crystal & symmetry & case & functional & remark & ¹⁴N Fermi contact hyperfine constant [MHz] & ¹⁴N anisotropic hyperfine constant b (A∥ = a + 2b) [MHz] & ¹⁴N NQCC [MHz] & local spin population from Voronoi analysis [electrons] \\
\hline
wurtzite AlN & P63mc & Y on Al's site next to a vacancy of N, charge -1, spin 1, about Cs symmetry, nucleus: N with 4 Al at 1.88 to 1.91 Å, 4.2 Å from the atom with the most spin, mean of 2 alike & DD-PBE0 on HSE06 geometries & the ground state is unsure & 6.50 & 0.79 & 0.12 & 0.032 \\